DFT results

- hexagonal InAuO2 [P63/mmc]: hybrid DFT (HSE06) computed smallest valence-to-conduction band gap at the same k-point 2.494 eV
- orthorhombic MnCoPtNi [Pmmm], +1.5% biaxial strain in the (001) plane, other dimensions held: MACE-MPA-0 (machine-learned potential) total energy per atom referenced to zero strain 7.219 meV/atom, average in-plane normal stress (+ tensile, − compressive) 5.780 GPa